According to LAK, MgCd<sub>3</sub>Ir<sub>4</sub>Rh<sub>4</sub>Al<sub>4</sub> (P-43m) (remark: doubtful: it includes the strain energy of another functional's geometry) has an enthalpy of mixing ΔH<sub>mix</sub> from the F-43m end members MgIrRhAl and CdIrRhAl of 3.597 meV/atom.